Simulation summary

GFN1-xTB (tight binding) predicts that ordered Sn0.125Ge0.75Si0.125 in R3 has a density of electronic states g(E) within roughly 0.4 eV on either side of the Fermi level of 0.311 states/eV per atom. r²SCAN+SOC gives a Cd atom occupying a Ca lattice site in Hf3CaN4 in P63/mmc (1/6 substitution) a density of electronic states g(E) within roughly 0.4 eV on either side of the Fermi level of 0.232 states/eV per atom. HSE06 hybrid DFT predicts that NiWV2 in P4/mmm has a calculated E_gap of 0.00 eV. PET-OMat-S (machine-learned potential) predicts that the (101) surface of V4Fe5Ga in P4/mmm (8.4 Å film) has a surface energy of 2.65 J m⁻². AM05 predicts that PdCu4In in F-43m has a density of electronic states g(E) within roughly 0.4 eV on either side of the Fermi level of 0.366 states/eV per atom. DFT-LDA predicts that an Au2RhY(100) slab in I4/mmm (t_film = 8.0 Å) has a density of electronic states g(E) within roughly 0.2 eV on either side of the Fermi level of 0.530 states/eV per atom. r2SCAN meta-GGA gives a neutral In monovacancy (site 3 of 8) in In8Au5Sb2 in Cm (45-atom supercell) (remark: doubtful: the result may have an error that comes from the set-up or the analysis) a mean outward relaxation of the nearest neighbours around the defect of -0.061 angstrom. PBEsol+DMFT predicts that a FeBaSi3(100) slab in I4mm (t_film = 10.6 Å) has a largest lasting magnetic moment of any d shell in the paramagnetic regime of 1.929 Bohr magnetons, a largest unscreened (instantaneous) d-shell local moment of 2.333 Bohr magnetons and a quasiparticle mass enhancement factor m*/mb of 2.384. GGA-PBEsol predicts that the (110) surface of Ga2GeBi in I-42d (4.2 Å film) has an E_vac − EF of 4.21 eV. mBEEF predicts that Al substituting for Ge (next to 2 Ge and 2 Sn) in Sn5Ge5Si2 in Pm (1 in 10) has a density of electronic states g(E) within roughly 0.4 eV on either side of the Fermi level of 0.163 states/eV per atom. HISS predicts that a neutral Sr interstitial in SrYAl4 in F-43m (24-atom cell) has a density of electronic states g(E) within roughly 0.4 eV on either side of the Fermi level of 0.337 states/eV per atom. r2SCAN meta-GGA gives the (11-20) surface of BaAuO2 in P63/mmc (6.3 Å film) a surface energy of 0.43 J m⁻². r2SCAN meta-GGA gives W2NbTa3C3 in P3m1 a density of electronic states g(E) within roughly 0.4 eV on either side of the Fermi level of 0.339 states/eV per atom. GGA-PBEsol predicts that a Zn2Ba2O2SeTe(11-20) slab in P3m1 (t_film = 4.2 Å) has a surface energy of 0.40 J m⁻². r²SCAN+D3(BJ) predicts that a neutral interstitial N atom in VTi3Te8 in R-3m (relative to the pure elements, supercell of 24 atoms) has a defect formation energy of 0.41 eV. HSE06 hybrid DFT predicts that the (100) surface of LaRuCoB2 in I-4m2 (7.5 Å film) (remark: doubtful: it includes the strain energy of another functional's geometry) has a surface energy of 2.30 J m⁻².